Simulation summary

We ran r2SCAN shifted to the HSE06 gap on orthorhombic CaY₂Ge₄O₁₂ (Cmme, orthorhombic) and found that its direct absorption onset at α = 1 μm⁻¹ is 5.41 eV, its theoretical absorption onset relative to the band gap is 0.18 eV, its direct absorption onset at α = 10 μm⁻¹ is 6.63 eV, its direct-transition absorption coefficient α(589 nm) is 0.00 per μm and its maximum theoretical PV efficiency for a 0.5-micrometer-thick absorber (direct absorption only) is 0.0 %.
When rhombohedral NaLi₂AsI₆ (R3, rhombohedral) is calculated with r2SCAN shifted to the HSE06 gap+SOC, the direct absorption onset at α = 1 μm⁻¹ is 2.80 eV, the theoretical absorption onset relative to the band gap is 0.01 eV, the direct absorption onset at α = 10 μm⁻¹ is 2.97 eV, the direct-transition absorption coefficient α(589 nm) is 0.00 per μm and the maximum theoretical PV efficiency for a 0.5-micrometer-thick absorber (direct absorption only) is 6.9 %.
When CdAlBO4 (I-4) is calculated with r2SCAN shifted to the HSE06 gap, the direct absorption onset at α = 1 μm⁻¹ is 5.41 eV, the theoretical absorption onset relative to the band gap is 0.56 eV, the direct absorption onset at α = 10 μm⁻¹ is 6.16 eV, the direct-transition absorption coefficient α(589 nm) is 0.00 per μm and the maximum theoretical PV efficiency for a 0.5-micrometer-thick absorber (direct absorption only) is 0.0 %.
When C7H7Ag2BrO8S (P-1) is calculated with r2SCAN+rVV10 shifted to the HSE06 gap, the direct absorption onset at α = 1 μm⁻¹ is 3.71 eV, the theoretical absorption onset relative to the band gap is 0.17 eV, the direct absorption onset at α = 10 μm⁻¹ is 3.96 eV, the direct-transition absorption coefficient α(589 nm) is 0.00 per μm and the maximum theoretical PV efficiency for a 0.5-micrometer-thick absorber (direct absorption only) is 0.6 %.
We ran r2SCAN shifted to the HSE06 gap on triclinic Na₂Mg₅(PO₄)₄ (P1̄, triclinic) and found that its direct absorption onset at α = 1 μm⁻¹ is 8.05 eV, its theoretical absorption onset relative to the band gap is 1.03 eV, its direct absorption onset at α = 10 μm⁻¹ is 8.82 eV, its direct-transition absorption coefficient α(589 nm) is 0.00 per μm and its maximum theoretical PV efficiency for a 0.5-micrometer-thick absorber (direct absorption only) is 0.0 %.
When tetragonal RbK₂PaF₈ (I4̄m2, tetragonal) is calculated with r2SCAN shifted to the HSE06 gap, the direct absorption onset at α = 1 μm⁻¹ is 6.88 eV, the theoretical absorption onset relative to the band gap is 0.14 eV, the direct absorption onset at α = 10 μm⁻¹ is 6.98 eV, the direct-transition absorption coefficient α(589 nm) is 0.00 per μm and the maximum theoretical PV efficiency for a 0.5-micrometer-thick absorber (direct absorption only) is 0.0 %.
We ran r2SCAN shifted to the HSE06 gap on rhombohedral KAg₂YF₆ (R3, rhombohedral) and found that its direct absorption onset at α = 1 μm⁻¹ is 4.99 eV, its theoretical absorption onset relative to the band gap is 0.73 eV, its direct absorption onset at α = 10 μm⁻¹ is 7.71 eV, its direct-transition absorption coefficient α(589 nm) is 0.00 per μm and its maximum theoretical PV efficiency for a 0.5-micrometer-thick absorber (direct absorption only) is 0.0 %.
When Mn4OF6 (P63mc) is calculated with r2SCAN+U shifted to the HSE06 gap, the direct absorption onset at α = 1 μm⁻¹ is 4.49 eV, the theoretical absorption onset relative to the band gap is 0.50 eV, the direct absorption onset at α = 10 μm⁻¹ is 6.25 eV, the direct-transition absorption coefficient α(589 nm) is 0.00 per μm and the maximum theoretical PV efficiency for a 0.5-micrometer-thick absorber (direct absorption only) is 0.0 %.
We ran r2SCAN+U shifted to the HSE06 gap on trigonal CeCr(PO₄)₂ (P3̄, trigonal) and found that its direct absorption onset at α = 1 μm⁻¹ is 6.20 eV, its theoretical absorption onset relative to the band gap is 1.48 eV, its direct absorption onset at α = 10 μm⁻¹ is 7.04 eV, its direct-transition absorption coefficient α(589 nm) is 0.00 per μm and its maximum theoretical PV efficiency for a 0.5-micrometer-thick absorber (direct absorption only) is 0.0 %.
When orthorhombic C₁₁H₁₈N₈O₃ (Pmn2₁, orthorhombic) is calculated with r2SCAN+rVV10 shifted to the HSE06 gap, the direct absorption onset at α = 1 μm⁻¹ is 4.93 eV, the theoretical absorption onset relative to the band gap is 0.08 eV, the direct absorption onset at α = 10 μm⁻¹ is 5.91 eV, the direct-transition absorption coefficient α(589 nm) is 0.00 per μm and the maximum theoretical PV efficiency for a 0.5-micrometer-thick absorber (direct absorption only) is 0.0 %.
When monoclinic CsRbKH₃ (P2₁/m, monoclinic) is calculated with r2SCAN+rVV10 shifted to the HSE06 gap, the direct absorption onset at α = 1 μm⁻¹ is 3.85 eV, the theoretical absorption onset relative to the band gap is 0.04 eV, the direct absorption onset at α = 10 μm⁻¹ is 4.51 eV, the direct-transition absorption coefficient α(589 nm) is 0.00 per μm and the maximum theoretical PV efficiency for a 0.5-micrometer-thick absorber (direct absorption only) is 0.2 %.
When monoclinic yttrium pyrosilicate (P2₁/m, monoclinic) is calculated with r2SCAN shifted to the HSE06 gap, the direct absorption onset at α = 1 μm⁻¹ is 6.89 eV, the theoretical absorption onset relative to the band gap is 0.50 eV, the direct absorption onset at α = 10 μm⁻¹ is 7.47 eV, the direct-transition absorption coefficient α(589 nm) is 0.00 per μm and the maximum theoretical PV efficiency for a 0.5-micrometer-thick absorber (direct absorption only) is 0.0 %.
When CdCrF6 (R-3) is calculated with r2SCAN+U shifted to the HSE06 gap, the direct absorption onset at α = 1 μm⁻¹ is 3.25 eV, the theoretical absorption onset relative to the band gap is 0.11 eV, the direct absorption onset at α = 10 μm⁻¹ is 5.10 eV, the direct-transition absorption coefficient α(589 nm) is 0.00 per μm and the maximum theoretical PV efficiency for a 0.5-micrometer-thick absorber (direct absorption only) is 1.5 %.
When monoclinic palladium(II) fluoride (P2₁/c, monoclinic) is calculated with r2SCAN+rVV10 shifted to the HSE06 gap, the direct absorption onset at α = 1 μm⁻¹ is 2.85 eV, the theoretical absorption onset relative to the band gap is 0.15 eV, the direct absorption onset at α = 10 μm⁻¹ is 3.05 eV, the direct-transition absorption coefficient α(589 nm) is 0.00 per μm and the maximum theoretical PV efficiency for a 0.5-micrometer-thick absorber (direct absorption only) is 6.1 %.
We ran r2SCAN shifted to the HSE06 gap+SOC on triclinic Bi₆MgO₄(AsO₄)₄ (P1̄, triclinic) and found that its direct absorption onset at α = 1 μm⁻¹ is 4.39 eV, its theoretical absorption onset relative to the band gap is 0.08 eV, its direct absorption onset at α = 10 μm⁻¹ is 4.64 eV, its direct-transition absorption coefficient α(589 nm) is 0.00 per μm and its maximum theoretical PV efficiency for a 0.5-micrometer-thick absorber (direct absorption only) is 0.0 %.
When monoclinic Na₂SnS₂F₂ (C2/m, monoclinic) is calculated with r2SCAN shifted to the HSE06 gap, the direct absorption onset at α = 1 μm⁻¹ is 3.50 eV, the theoretical absorption onset relative to the band gap is 0.79 eV, the direct absorption onset at α = 10 μm⁻¹ is 4.63 eV, the direct-transition absorption coefficient α(589 nm) is 0.00 per μm and the maximum theoretical PV efficiency for a 0.5-micrometer-thick absorber (direct absorption only) is 1.4 %.
When trigonal Cs₃Be₂PaO₆ (P3̄m1, trigonal) is calculated with r2SCAN shifted to the HSE06 gap, the direct absorption onset at α = 1 μm⁻¹ is 5.09 eV, the theoretical absorption onset relative to the band gap is 0.75 eV, the direct absorption onset at α = 10 μm⁻¹ is 5.43 eV, the direct-transition absorption coefficient α(589 nm) is 0.00 per μm and the maximum theoretical PV efficiency for a 0.5-micrometer-thick absorber (direct absorption only) is 0.0 %.
When triclinic C₁₂H₁₀ClF₃O₃ (P1̄, triclinic) is calculated with r2SCAN+rVV10 shifted to the HSE06 gap, the direct absorption onset at α = 1 μm⁻¹ is 3.85 eV, the theoretical absorption onset relative to the band gap is 0.00 eV, the direct absorption onset at α = 10 μm⁻¹ is 3.97 eV, the direct-transition absorption coefficient α(589 nm) is 0.00 per μm and the maximum theoretical PV efficiency for a 0.5-micrometer-thick absorber (direct absorption only) is 0.2 %.
We ran r2SCAN+rVV10 shifted to the HSE06 gap on trigonal Cs₂LiRhCl₆ (P3̄m1, trigonal) and found that its direct absorption onset at α = 1 μm⁻¹ is 3.63 eV, its theoretical absorption onset relative to the band gap is 0.20 eV, its direct absorption onset at α = 10 μm⁻¹ is 4.80 eV, its direct-transition absorption coefficient α(589 nm) is 0.00 per μm and its maximum theoretical PV efficiency for a 0.5-micrometer-thick absorber (direct absorption only) is 0.9 %.
We ran r2SCAN+U shifted to the HSE06 gap on tetragonal CuGaCrO₄ (P4₁22, tetragonal) and found that its direct absorption onset at α = 1 μm⁻¹ is 3.37 eV, its theoretical absorption onset relative to the band gap is 0.09 eV, its direct absorption onset at α = 10 μm⁻¹ is 4.22 eV, its direct-transition absorption coefficient α(589 nm) is 0.00 per μm and its maximum theoretical PV efficiency for a 0.5-micrometer-thick absorber (direct absorption only) is 1.0 %.
We ran r2SCAN+rVV10 shifted to the HSE06 gap on monoclinic BaSnI₄ (C2/m, monoclinic) and found that its direct absorption onset at α = 1 μm⁻¹ is 3.02 eV, its theoretical absorption onset relative to the band gap is 0.27 eV, its direct absorption onset at α = 10 μm⁻¹ is 3.58 eV, its direct-transition absorption coefficient α(589 nm) is 0.00 per μm and its maximum theoretical PV efficiency for a 0.5-micrometer-thick absorber (direct absorption only) is 3.9 %.
We ran r2SCAN+rVV10 shifted to the HSE06 gap on triclinic C₁₀H₁₀ClFN₂OS (P1̄, triclinic) and found that its direct absorption onset at α = 1 μm⁻¹ is 3.71 eV, its theoretical absorption onset relative to the band gap is 0.03 eV, its direct absorption onset at α = 10 μm⁻¹ is 3.88 eV, its direct-transition absorption coefficient α(589 nm) is 0.00 per μm and its maximum theoretical PV efficiency for a 0.5-micrometer-thick absorber (direct absorption only) is 0.5 %.
We ran r2SCAN+rVV10 shifted to the HSE06 gap on rhombohedral C₁₈H₆Mg₃O₁₂ (R3̄, rhombohedral) and found that its direct absorption onset at α = 1 μm⁻¹ is 4.40 eV, its theoretical absorption onset relative to the band gap is 0.07 eV, its direct absorption onset at α = 10 μm⁻¹ is 4.52 eV, its direct-transition absorption coefficient α(589 nm) is 0.00 per μm and its maximum theoretical PV efficiency for a 0.5-micrometer-thick absorber (direct absorption only) is 0.0 %.
We ran r2SCAN shifted to the HSE06 gap on monoclinic Cs₂RbEuF₆ (P2₁/c, monoclinic) and found that its direct absorption onset at α = 1 μm⁻¹ is 7.25 eV, its theoretical absorption onset relative to the band gap is 1.97 eV, its direct absorption onset at α = 10 μm⁻¹ is 8.26 eV, its direct-transition absorption coefficient α(589 nm) is 0.00 per μm and its maximum theoretical PV efficiency for a 0.5-micrometer-thick absorber (direct absorption only) is 0.0 %.
We ran r2SCAN+rVV10 shifted to the HSE06 gap on monoclinic C₆H₅BrN₂O (P2₁/c, monoclinic) and found that its direct absorption onset at α = 1 μm⁻¹ is 4.34 eV, its theoretical absorption onset relative to the band gap is 0.01 eV, its direct absorption onset at α = 10 μm⁻¹ is 4.60 eV, its direct-transition absorption coefficient α(589 nm) is 0.00 per μm and its maximum theoretical PV efficiency for a 0.5-micrometer-thick absorber (direct absorption only) is 0.0 %.
When monoclinic C₁₀H₁₈O₆Zn (P2₁/c, monoclinic) is calculated with r2SCAN+rVV10 shifted to the HSE06 gap, the direct absorption onset at α = 1 μm⁻¹ is 4.30 eV, the theoretical absorption onset relative to the band gap is 0.12 eV, the direct absorption onset at α = 10 μm⁻¹ is 4.53 eV, the direct-transition absorption coefficient α(589 nm) is 0.00 per μm and the maximum theoretical PV efficiency for a 0.5-micrometer-thick absorber (direct absorption only) is 0.0 %.
When CsK2V3F12 (P-1) is calculated with r2SCAN+U shifted to the HSE06 gap, the direct absorption onset at α = 1 μm⁻¹ is 3.33 eV, the theoretical absorption onset relative to the band gap is 0.01 eV, the direct absorption onset at α = 10 μm⁻¹ is 3.51 eV, the direct-transition absorption coefficient α(589 nm) is 0.00 per μm and the maximum theoretical PV efficiency for a 0.5-micrometer-thick absorber (direct absorption only) is 1.7 %.
We ran r2SCAN+rVV10 shifted to the HSE06 gap on monoclinic InRhBr₆ (C2, monoclinic) and found that its direct absorption onset at α = 1 μm⁻¹ is 3.16 eV, its theoretical absorption onset relative to the band gap is 0.29 eV, its direct absorption onset at α = 10 μm⁻¹ is 3.33 eV, its direct-transition absorption coefficient α(589 nm) is 0.00 per μm and its maximum theoretical PV efficiency for a 0.5-micrometer-thick absorber (direct absorption only) is 2.9 %.
When monoclinic Ba₂NdAlO₅ (P2₁, monoclinic) is calculated with r2SCAN shifted to the HSE06 gap (remark: 4f levels left out), the direct absorption onset at α = 1 μm⁻¹ is 5.57 eV, the theoretical absorption onset relative to the band gap is 0.25 eV, the direct absorption onset at α = 10 μm⁻¹ is 6.01 eV, the direct-transition absorption coefficient α(589 nm) is 0.00 per μm and the maximum theoretical PV efficiency for a 0.5-micrometer-thick absorber (direct absorption only) is 0.0 %.
When orthorhombic Sr₂MgSe₃ (Pnma, orthorhombic) is calculated with r2SCAN+rVV10 shifted to the HSE06 gap, the direct absorption onset at α = 1 μm⁻¹ is 3.54 eV, the theoretical absorption onset relative to the band gap is 0.44 eV, the direct absorption onset at α = 10 μm⁻¹ is 4.12 eV, the direct-transition absorption coefficient α(589 nm) is 0.00 per μm and the maximum theoretical PV efficiency for a 0.5-micrometer-thick absorber (direct absorption only) is 1.0 %.
When monoclinic FeReF₆ (C2/m, monoclinic) is calculated with r2SCAN+U shifted to the HSE06 gap, the direct absorption onset at α = 1 μm⁻¹ is 4.19 eV, the theoretical absorption onset relative to the band gap is 1.12 eV, the direct absorption onset at α = 10 μm⁻¹ is 4.61 eV, the direct-transition absorption coefficient α(589 nm) is 0.00 per μm and the maximum theoretical PV efficiency for a 0.5-micrometer-thick absorber (direct absorption only) is 0.0 %.
When KCrV2O7 (P2/c) is calculated with r2SCAN+U shifted to the HSE06 gap, the direct absorption onset at α = 1 μm⁻¹ is 3.39 eV, the theoretical absorption onset relative to the band gap is 0.29 eV, the direct absorption onset at α = 10 μm⁻¹ is 3.51 eV, the direct-transition absorption coefficient α(589 nm) is 0.00 per μm and the maximum theoretical PV efficiency for a 0.5-micrometer-thick absorber (direct absorption only) is 1.7 %.